Computed values

SiO2 on the (0001) and (000-1) surfaces of 4H-SiC, O atom (bonded to 1 Si at 1.61 Å and 1 As at 1.83 Å with an angle of 114°; bonded to the added As; 3.0 Å into the amorphous SiO2 from the interface at the Si face (0001) of 4H-SiC) at a Si dangling bond (backed by three O) with As in place of the Si (charge 0; 4.7 Å into the amorphous SiO2 from the interface at the Si face (0001) of 4H-SiC) in a stack by HSE06 ΔSCF (remark: atoms' shifts narrowly missed their lab check; one small model of the interface) => O 1s core-level shift with respect to the mean binding energy in the interior of a-SiO2 without the defect -0.78 eV
bare (111)-oriented copper surface, O atom (in CO; bonded to C) of the adsorbed product of the step CoCp(CO)2 → Co(C5H5)(CO)* + CO*, θ = 1.14 nm⁻² by PBEsol ΔSCF on r²SCAN+rVV10 geometries (remark: not checked against measurements; not fully relaxed in its magnetic state; the product may have lower forms) => EB(O 1s) plus adsorbate-free surface work function, minus EB of O bonded to C in gaseous CoCp(CO)2 -2.68 eV
Al2O3 film on (0001)-oriented 4H-SiC, O atom (bonded to 3 Al at 1.79 to 1.80 Å; 2.0 Å from the defect's centre; 3.0 Å into the amorphous Al2O3 from the interface at the Si face (0001) of 4H-SiC) at interstitial H (charge -1; 2.9 Å into the amorphous Al2O3 from the interface at the Si face (0001) of 4H-SiC) in a stack by PBEsol ΔSCF on HSE06 geometries (remark: atoms' shifts narrowly missed their lab check; one small model of the interface; includes a wider rearrangement of the stack) => EB(O 1s, with defect) − EB(O 1s, same atom without defect) -1.52 eV, O 1s binding-energy shift excluding final-state screening, vs. the same atom with no defect -1.74 eV, final-state contribution to the O 1s core-level shift relative to the same atom without the defect 0.22 eV
amorphous In-Ga-Zn oxide (In:Ga:Zn = 1:3:6), O atom (of a hydroxyl; neighbours Ga at 1.92 Å (which has 4 O), Zn at 2.05 Å (4 O), Zn at 2.16 Å (4 O); H at 1.005 Å; 1.01 Å from the defect) at an O vacancy holding two H (charge +2; as one H on metal and a hydroxyl; the missing O was bonded to 4 Zn; nearest metals Zn at 1.8 Å, Zn at 2.1 Å, Zn at 2.7 Å, Zn at 2.9 Å and Ga at 3.5 Å) by LAK ΔSCF on r²SCAN geometries (remark: a learned potential made the glass; without the cell's charged background, about 0.2 eV higher per unit of positive charge) => ΔBE(O 1s) relative to the O mean in the defect-free film 2.14 eV
a-HfO2-coated a-InGa3Zn2O8, O atom (bonded to 1 H at 0.98 Å and 2 Hf at 2.11 to 2.18 Å; bonded to the added H; 5.2 Å into the amorphous HfO2 from the interface) at interstitial H (charge +1; 5.7 Å into the amorphous HfO2 from the interface) in a stack by PBEsol ΔSCF on HSE06 geometries (remark: atoms' shifts narrowly missed their lab check; one small model of the interface; includes a wider rearrangement of the stack) => O 1s core-level shift with respect to the mean binding energy in the interior of a-HfO2 without the defect 1.40 eV, O 1s ΔBE (initial-state part, ref. mean BE inside a-HfO2 without the defect) 0.73 eV, final-state term in ΔEB(O 1s), taking the interior mean of the defect-free amorphous HfO2 as zero 0.67 eV
a-InGaO (In:Ga = 1:5), O atom (neighbours Ga at 1.85 Å (which has 4 O), Ga at 1.91 Å (4 O), Ga at 1.96 Å (4 O); 2.23 Å from the defect) at an O vacancy (charge +2; the missing O was bonded to 3 Ga; nearest metals Ga at 1.8 Å, Ga at 2.3 Å, Ga at 2.4 Å, Ga at 2.5 Å and In at 3.5 Å) by LAK ΔSCF on r²SCAN geometries (remark: not checked against measurements; a learned potential made the glass; without the cell's charged background, about 0.2 eV higher per unit of positive charge) => ΔBE(O 1s) relative to the O mean in the defect-free film 1.17 eV
SiO2 on strain-free, (001)-oriented Si0.75Ge0.25, O atom (bonded to 2 Si at 1.60 to 1.63 Å with an angle of 133°; 3.3 Å from the defect's centre; 1.3 Å into the amorphous SiO2 from the interface) at a Ge dangling bond (backed by three Si) (charge 0; spin moment 1 μB; 0.6 Å into the Si0.75Ge0.25 from the interface) in a stack by HSE06 ΔSCF (remark: atoms' shifts narrowly missed their lab check; one small model of the interface; the alloy is an ordered stand-in; the mean of any spin-split line) => O 1s core-level shift with respect to the mean binding energy in the interior of a-SiO2 without the defect -0.92 eV
alpha-SnO [P4/nmm], K on Sn's site next to Y on Sn's site, charge 0, atom: O with 2 Sn at 2.14 to 2.15 Å, 1 Y at 2.15 Å and 1 K at 2.65 Å, 2.1 Å from the defect by PBEsol ΔSCF on r²SCAN geometries (remark: such values missed their lab check) => binding-energy shift of the O 1s photoemission peak from its position in the defect-free material -0.34 eV
a-Al2O3-coated a-In3GaZn2O8, O atom (bonded to 1 Ga at 1.84 Å and 2 In at 2.15 to 2.18 Å; 5.1 Å from the defect's centre; 1.3 Å into the amorphous In3GaZn2O8 from the interface) at an O vacancy (charge 0; 1.1 Å into the amorphous In3GaZn2O8 from the interface) in a stack by r²SCAN ΔSCF on HSE06 geometries (remark: atoms' shifts narrowly missed their lab check; one small model of the interface; includes a wider rearrangement of the stack; atoms move off their sites) => O 1s core-level shift with respect to the mean binding energy in the interior of a-In3GaZn2O8 without the defect -0.30 eV
film of Hf0.5Zr0.5O2 on SiO2-covered Si(001), O atom (bonded to 2 Si at 1.61 to 1.70 Å with an angle of 160°; 1.7 Å from the defect's centre; at the Si/SiO2 interface at the channel's lower face) at a Si dangling bond (backed by two Si and one O) (charge -1; 0.1 Å into the Si from the Si/SiO2 interface at the channel's lower face) in a stack by HSE06 ΔSCF (remark: atoms' shifts narrowly missed their lab check; one small model of the interface) => ΔEB(O 1s) relative to the average inside the defect-free amorphous SiO2 on the upper channel surface -2.30 eV
a-InZnO (In:Zn = 1:1), O atom (neighbours In at 2.05 Å (which has 4 O), In at 2.06 Å (5 O), In at 2.15 Å (6 O); 3.3 Å from the defect) at an O vacancy (charge +2; the missing O was bonded to 4 In; nearest metals In at 2.3 Å, In at 2.5 Å, In at 2.7 Å, In at 2.8 Å and Zn at 3.1 Å) by HSE06 ΔSCF on r²SCAN geometries (remark: not checked against measurements; a learned potential made the glass; includes a lasting rearrangement of the glass; without the cell's charged background, about 0.2 eV higher per unit of positive charge) => ΔBE(O 1s) relative to the O mean in the defect-free film 0.32 eV
amorphous In-Ga-Zn oxide (In:Ga:Zn = 2:1:3), O atom (neighbours Zn at 1.89 Å (which has 3 O), Zn at 1.89 Å (4 O), In at 2.00 Å (5 O); 2.52 Å from the defect) at an O vacancy holding one H (charge -1; as H on metal; the missing O was bonded to 2 In and 2 Zn; nearest metals Zn at 1.7 Å, In at 1.8 Å, Zn at 2.0 Å, In at 2.4 Å and In at 3.5 Å) by HSE06 ΔSCF on r²SCAN geometries (remark: not checked against measurements; a learned potential made the glass; it may ionize in a larger cell; metals trap two of the electrons, and in HSE06 such forms are almost never as stable as charge +1; without the cell's charged background, about 0.2 eV higher per unit of positive charge) => ΔBE(O 1s) relative to the O mean in the defect-free film -0.57 eV
chlorine-passivated Si0.5Ge0.5(100)-2×1 surface (one Cl on each dimer atom), O atom (in O3Ru; bonded to Ru, and to Si of the surface) of reacted RuO4 (split into O2Ru (on Ge and Si), O (on Ge and Si) and O (on Si)), θ = 0.82 nm⁻² by PBEsol ΔSCF on r²SCAN+rVV10 geometries (remark: not checked against measurements; one random arrangement of the alloy; other products may be lower) => O 1s binding energy shift relative to O bonded to Ru in gas-phase RuO4 -3.14 eV
TaN(001)/a-HfO2/TaN(001) MIM structure with 4.8 added oxygen atoms per nm², O atom (bonded to 1 Si at 1.64 Å and 2 Hf at 2.08 to 2.20 Å; bonded to the added Si; 4.3 Å into the amorphous HfO2 from the electrode's outer plane) at Si on Hf's site (3.0 Å into the amorphous HfO2 from the electrode's outer plane) in a stack by PBEsol ΔSCF on r²SCAN geometries (remark: atoms' shifts narrowly missed their lab check; one small model of the interface; the stack has a lower, rebuilt form; includes a wider rearrangement of the stack) => EB(O 1s, with defect) − EB(O 1s, same atom without defect) 1.00 eV, O 1s binding-energy shift excluding final-state screening, vs. the same atom with no defect 0.37 eV, final-state contribution to the O 1s core-level shift relative to the same atom without the defect 0.63 eV
low-density amorphous InGaZnO4 (5.24 g/cm³), O atom (neighbours Ga at 1.80 Å (which has 4 O), Zn at 1.96 Å (2 O), In at 2.07 Å (6 O); 2.76 Å from the defect) at an O vacancy with one H 2.4 Å away (charge -1; as H on metal; the missing O was bonded to 1 Ga and 2 Zn; the metals nearest to the vacant site are Zn at 1.5 Å, Ga at 1.6 Å, Zn at 1.6 Å, Zn at 3.5 Å and Ga at 3.6 Å) by HSE06 ΔSCF on r²SCAN geometries (remark: not checked against measurements; a learned potential made the glass; metals trap two of the electrons, and in HSE06 such forms are almost never as stable as charge +1; without the cell's charged background, about 0.2 eV higher per unit of positive charge) => ΔBE(O 1s) relative to the O mean in the defect-free film -0.49 eV
monoclinic Ga2O3, Sn(Ga)–Be(Ga) center, charge 0, on the Ga site with 4 O at 1.84 to 1.87 Å and the Ga site with 6 O at 1.94 to 2.08 Å, atom: O with 1 Be at 1.91 Å, 1 Sn at 2.04 Å and 2 Ga at 2.09 to 2.10 Å, 1.9 Å from the defect by PBEsol ΔSCF on r²SCAN geometries (remark: such values missed their lab check) => oxygen 1s core-electron binding energy minus its value at the same site in the defect-free lattice -0.38 eV, O 1s core-level shift with respect to the site-averaged pristine bulk value -0.27 eV
bare (110)-oriented tungsten surface, O atom (in C4H10O2P; bonded to H and P, and to W of the surface) of reacted BuPO3H2 (split into C4H10O2P (on W) and OH (on W)), θ = 0.67 nm⁻² by r²SCAN ΔSCF on r²SCAN+rVV10 geometries (remark: not checked against measurements; other products may be lower) => core-level O 1s binding-energy shift (relative to O bonded to H and P in gaseous BuPO3H2, after adding the adsorbate-free surface's work function) -1.52 eV, initial-state part of the O 1s shift (relative to O bonded to H and P in gaseous BuPO3H2, after adding the adsorbate-free surface's work function) 1.66 eV, final-state (screening) part of the O 1s shift (relative to O bonded to H and P in gaseous BuPO3H2, after adding the adsorbate-free surface's work function) -3.18 eV
amorphous HfO2 on amorphous Al2O3, O atom (bonded to 2 Al at 1.75 to 1.76 Å and 1 Hf at 2.11 Å; 2.4 Å from the defect's centre; 0.9 Å into the amorphous Al2O3 from the interface) at interstitial H (charge -1; 0.2 Å into the amorphous HfO2 from the interface) in a stack by HSE06 ΔSCF (remark: atoms' shifts narrowly missed their lab check; one small model of the interface; includes a wider rearrangement of the stack) => O 1s core-level shift with respect to the mean binding energy in the interior of a-Al2O3 without the defect 0.14 eV
diamond(100)-(2×1), with one H on each dimer atom, O atom (in OH; bonded to H, and to C of the surface) of reacted atomic O (turned into OH (with H from the slab, on C)), θ = 0.99 nm⁻² by r²SCAN ΔSCF on r²SCAN+rVV10 geometries (remark: not checked against measurements; other products may be lower) => O 1s core-level shift with respect to O bound to 2 H atoms in gaseous H2O -3.20 eV, O 1s initial-state shift vs. O bound to 2 H in H2O(g) -0.26 eV, screening contribution to the O 1s binding energy shift with respect to O bound to 2 H atoms in gaseous H2O -2.94 eV
hydroxyl-terminated hexagonal La2O3(0001) with a surface OH density of 10.0 nm⁻², O atom (in C4H13HfN2O; bonded to H and Hf; accepting an H bond from O) of the adsorbed product of the step O-Hf(NMe2)3* + H2O → O-Hf(NMe2)2(OH)* + HNMe2 (earlier: Hf(NMe2)4 binds at O-H and loses NMe2 as HNMe2), θ = 0.83 nm⁻² by HSE06 ΔSCF on r²SCAN+rVV10 geometries (remark: its lab check passed, but had no case like this; one of several forms of this termination; the surface is metastable, as it has a lower form; the substrate's O line converged slowly; the product may have lower forms; a little less sure, as it converged slowly) => O 1s core-level shift with respect to the substrate line 2.31 eV
a-InGaO (In:Ga = 2:1), O atom (of a hydroxyl; neighbours In at 2.15 Å (which has 5 O), In at 2.30 Å (7 O), In at 2.56 Å (7 O); H at 0.967 Å; 0.97 Å from the defect) at interstitial H (charge -1; as a hydroxyl; nearest metals In at 2.6 Å, In at 2.6 Å, Ga at 2.8 Å, Ga at 2.9 Å and In at 2.9 Å) by LAK ΔSCF on r²SCAN geometries (remark: a learned potential made the glass; it may ionize in a larger cell; metals trap two of the electrons, and in HSE06 such forms are almost never as stable as charge +1; includes a lasting rearrangement of the glass; without the cell's charged background, about 0.2 eV higher per unit of positive charge) => ΔBE(O 1s) relative to the O mean in the defect-free film 0.77 eV
α-quartz GeO2 [P3121], Hf on Ge's site, charge 0, atom: O with 1 Ge at 1.73 Å and 1 Hf at 1.94 Å, 1.9 Å from the defect by PBEsol ΔSCF on r²SCAN geometries (remark: such values missed their lab check) => binding-energy shift of the O 1s photoemission peak from its position in the defect-free material -0.64 eV
1L WSe2 covered by amorphous HfO2, O atom (bonded to 3 Hf at 2.04 to 2.16 Å; 3.1 Å from the defect's centre; 6.1 Å into the amorphous HfO2 from the other interface) at an O vacancy (charge 0; 6.4 Å into the amorphous HfO2 from the interface) in a stack by r²SCAN ΔSCF on HSE06+D3(BJ) geometries (remark: atoms' shifts narrowly missed their lab check; one small model of the interface) => EB(O 1s, with defect) − EB(O 1s, same atom without defect) -0.06 eV
monoclinic HfO2, Ti(Hf)–C(O) center, charge +2, on the O site with 3 Hf at 2.04 to 2.14 Å, atom: O with 1 C at 1.50 Å, 2 Hf at 2.18 to 2.19 Å and 1 Ti at 2.32 Å, 1.5 Å from the defect by HSE06 ΔSCF on r²SCAN geometries (remark: such values missed their lab check) => oxygen 1s core-electron binding energy minus its value at the same site in the defect-free lattice 1.89 eV, O 1s core-level shift with respect to the site-averaged pristine bulk value 1.63 eV
a-InZnO (In:Zn = 5:1), O atom (neighbours In at 2.08 Å (which has 4 O), In at 2.20 Å (5 O), In at 2.23 Å (5 O), In at 2.23 Å (6 O); 2.69 Å from the defect) at an O vacancy holding one H (charge +1; as H on metal; the missing O was bonded to 2 In and 2 Zn; nearest metals Zn at 1.9 Å, In at 2.2 Å, In at 2.3 Å, Zn at 2.7 Å and In at 3.8 Å) by LAK ΔSCF on r²SCAN geometries (remark: not checked against measurements; a learned potential made the glass; without the cell's charged background, about 0.2 eV higher per unit of positive charge) => ΔBE(O 1s) relative to the O mean in the defect-free film 0.18 eV
ordered Hf0.5Zr0.5O2 [Pc, monoclinic], Va(O)–La(Zr) center, polar orthorhombic phase, Hf and Zr in alternate (001) planes, charge -1, on the O site with 2 Zr at 2.04 to 2.16 Å and 1 Hf at 2.13 Å, atom: O with 2 Hf at 2.09 to 2.21 Å, 1 Zr at 2.17 Å and 1 La at 2.48 Å, 2.5 Å from the defect by HSE06 ΔSCF on r²SCAN geometries (remark: such values missed their lab check) => oxygen 1s core-electron binding energy minus its value at the same site in the defect-free lattice -0.54 eV, O 1s core-level shift with respect to the site-averaged pristine bulk value -0.31 eV
amorphous In-Ga-Zn-O (In:Ga:Zn = 5:1:3), O atom (neighbours Zn at 2.08 Å (which has 4 O), In at 2.17 Å (6 O), In at 2.18 Å (6 O), In at 2.29 Å (5 O)), quenched, defect-free, sample ID 5 by LAK ΔSCF on r²SCAN geometries (remark: not checked against measurements; a learned potential made the glass) => ΔBE(O 1s) relative to the O mean in the defect-free film -0.24 eV
amorphous In-Ga-Zn oxide (In:Ga:Zn = 2:1:2), O atom (neighbours Ga at 1.81 Å (which has 4 O), Ga at 1.83 Å (4 O), Zn at 1.93 Å (4 O); 2.66 Å from the defect) at interstitial H (charge -1; as H on metal; nearest metals In at 1.8 Å, In at 2.2 Å, Ga at 2.7 Å, Zn at 2.8 Å and Ga at 2.9 Å) by LAK ΔSCF on r²SCAN geometries (remark: not checked against measurements; a learned potential made the glass; usually not the lowest form at this charge; without the cell's charged background, about 0.2 eV higher per unit of positive charge) => ΔBE(O 1s) relative to the O mean in the defect-free film 0.29 eV
monoclinic ZrO2, N(O)–Hf(Zr) center, charge -1, on the O site with 4 Zr at 2.15 to 2.27 Å, atom: O with 2 Zr at 2.05 to 2.14 Å and 1 Hf at 2.11 Å, 2.1 Å from the defect by r²SCAN ΔSCF (remark: such values missed their lab check) => oxygen 1s core-electron binding energy minus its value at the same site in the defect-free lattice -0.29 eV, O 1s core-level shift with respect to the site-averaged pristine bulk value -0.52 eV, O 1s initial-state CLS vs. the equivalent site in defect-free bulk -0.31 eV, final-state term of the O 1s CLS (referenced to the equivalent site in the defect-free bulk) 0.02 eV
pristine Cu2O(111), O atom (in C5HF6O2; bonded to C, and to Cu of the surface; one of 2 alike) of reacted hexafluoroacetylacetone (enol) (split into C5HF6O2 (on Cu) and H (on O)), θ = 0.81 nm⁻² by HSE06 ΔSCF on r²SCAN+rVV10 geometries (remark: not checked against measurements; another termination may be more stable; the surface is metastable, as it has a lower form; includes a rearrangement of the slab; other products may be lower; less sure, as electrons probably drifted into a level that the hole pulls down) => O 1s CLBE shift referenced to the O bonded to C in the free Hhfac molecule -1.51 eV
a-InGaO (In:Ga = 1:2), O atom (neighbours Ga at 1.80 Å (which has 4 O), Ga at 1.98 Å (5 O), In at 2.29 Å (6 O); 2.59 Å from the defect) at an O vacancy holding one H (charge +1; as H on metal; the missing O was bonded to 1 In and 3 Ga; nearest metals Ga at 1.9 Å, Ga at 1.9 Å, Ga at 2.4 Å, In at 2.7 Å and Ga at 3.2 Å) by r²SCAN ΔSCF (remark: not checked against measurements; a learned potential made the glass; without the cell's charged background, about 0.2 eV higher per unit of positive charge) => ΔBE(O 1s) relative to the O mean in the defect-free film 0.11 eV
1L WS2 covered by amorphous HfO2, O atom (bonded to 2 Hf at 1.96 Å with an angle of 138°; 3.0 Å from the defect's centre; 1.7 Å into the amorphous HfO2 from the interface) at an O dangling bond (backed by one Hf) with F in place of the O (charge 0; 1.5 Å into the amorphous HfO2 from the interface) in a stack by PBEsol ΔSCF on HSE06+D3(BJ) geometries (remark: atoms' shifts narrowly missed their lab check; one small model of the interface) => EB(O 1s, with defect) − EB(O 1s, same atom without defect) -0.23 eV, O 1s binding-energy shift excluding final-state screening, vs. the same atom with no defect -0.25 eV, final-state contribution to the O 1s core-level shift relative to the same atom without the defect 0.02 eV